Benchmark for HfW2O8 (P213)

Bulk modulus
- calculated, DFT-PBEsol: 100 GPa
- calculated, r2SCAN+U: 103 GPa
- calculated, r2SCAN+rVV10: 104 GPa
- calculated, DFT-r2SCAN: 103 GPa
- measured: 69 GPa (α, 298 K)